First-principles data

Calculations on Li2MgH4 in Cmmm (temperature: 600, bands: hse06, carriers: holes, doping: 21) with phonons at Γ and the response to a field (r²SCAN) yield a relative permittivity ε_r (static, AMSET input) of 10.1 and a polar phonon effective energy ħω_eff of 110 meV.
Calculations on LiSrP in P63/mmc (temperature: 600, bands: hse06, carriers: electrons, doping: 19) with phonons at Γ and the response to a field (r²SCAN) yield a relative permittivity ε_r (static, AMSET input) of 19.7 and a polar phonon effective energy ħω_eff of 34 meV.
Calculations on beryllium aluminum oxide in Pnma (temperature: 300, bands: hse06, carriers: holes, doping: 19) with phonons at Γ and the response to a field (r²SCAN) yield a relative permittivity ε_r (static, AMSET input) of 8.8 and a polar phonon effective energy ħω_eff of 102 meV.
Calculations on ZnBe4S5 in C2 with phonons at Γ and the response to a field (r²SCAN) yield a relative permittivity ε_r (static, AMSET input) of 7.5 and a polar phonon effective energy ħω_eff of 63 meV.
With phonons at Γ and the response to a field (r²SCAN+D4), we obtain for demicheleite-(Cl) (bismuth sulfide chloride) in Pnma (temperature: 300, bands: hse06, carriers: electrons, doping: 19) a relative permittivity ε_r (static, AMSET input) of 37.9 and a polar phonon effective energy ħω_eff of 22 meV.
With phonons at Γ and the response to a field (r²SCAN+D4), we obtain for platinum diiodide in P21/c (temperature: 300, carriers: electrons, doping: 19) a relative permittivity ε_r (static, AMSET input) of 8.0 and a polar phonon effective energy ħω_eff of 12 meV.
With phonons at Γ and the response to a field (r²SCAN+D4), we obtain for gold monochloride in I41/amd a relative permittivity ε_r (static, AMSET input) of 5.4 and a polar phonon effective energy ħω_eff of 20 meV.
With phonons at Γ and the response to a field (r²SCAN), we obtain for Li6BeO4 in P42/nmc (temperature: 300, bands: hse06, carriers: holes, doping: 19) a relative permittivity ε_r (static, AMSET input) of 7.3 and a polar phonon effective energy ħω_eff of 94 meV.
With phonons at Γ and the response to a field (r²SCAN), we obtain for Li4MgSeS2 in R-3m (temperature: 300, bands: hse06, carriers: holes, doping: 19) a relative permittivity ε_r (static, AMSET input) of 10.5 and a polar phonon effective energy ħω_eff of 44 meV.
With phonons at Γ and the response to a field (r²SCAN+D4), we obtain for ordered Hf0.5Zr0.5NI in Pmm2 (temperature: 300, carriers: holes, doping: 19) a relative permittivity ε_r (static, AMSET input) of 14.9 and a polar phonon effective energy ħω_eff of 53 meV.
With phonons at Γ and the response to a field (r²SCAN), we obtain for spinel tin(IV) nitride a relative permittivity ε_r (static, AMSET input) of 15.4 and a polar phonon effective energy ħω_eff of 78 meV.
With phonons at Γ and the response to a field (r²SCAN), we obtain for GaPN2 in P21 a relative permittivity ε_r (static, AMSET input) of 8.9 and a polar phonon effective energy ħω_eff of 65 meV.
Calculations on beryllium silicate in R-3 (temperature: 300, bands: hse06, carriers: holes, doping: 19) with phonons at Γ and the response to a field (r²SCAN) yield a relative permittivity ε_r (static, AMSET input) of 5.9 and a polar phonon effective energy ħω_eff of 111 meV.
Calculations on KY2CuS4 in Cmcm (temperature: 300, bands: hse06, carriers: holes, doping: 19) with phonons at Γ and the response to a field (r²SCAN) yield a relative permittivity ε_r (static, AMSET input) of 13.6 and a polar phonon effective energy ħω_eff of 34 meV.
With phonons at Γ and the response to a field (r²SCAN), we obtain for SrAlSiH in P3m1 a relative permittivity ε_r (static, AMSET input) of 17.3 and a polar phonon effective energy ħω_eff of 38 meV.
Calculations on tin(IV) selenide in R-3m (temperature: 300, bands: hse06, carriers: electrons, doping: 19) with phonons at Γ and the response to a field (r²SCAN+rVV10) yield a relative permittivity ε_r (static, AMSET input) of 15.1 and a polar phonon effective energy ħω_eff of 27 meV.